We ran r²SCAN on the (11-20) facet of lead hafnium oxide in R-3 (11.3 Å film) and found that its IP is 6.28 eV.
When TaMo<sub>4</sub>S<sub>10</sub> in Cm is calculated with GFN1-xTB (tight binding), the mean density of states in a window of roughly ±0.4 eV centred on E<sub>F</sub> is 0.512 states/eV per atom.
We ran PET-MAD-S 1.6 (machine-learned potential) on BaAu<sub>2</sub>SiS<sub>3</sub>Se in P1 and found that its bulk modulus is 34 GPa.
When a neutral Ta vacancy (V<sub>Ta</sub>) (site 2 of 2) in Ta<sub>3</sub>Mo<sub>5</sub> in P4/mmm (32-atom cell) is calculated with r²SCAN, the average nearest-neighbor outward relaxation at the defect site is -0.052 Å and the largest displacement of a host atom is 0.052 Å.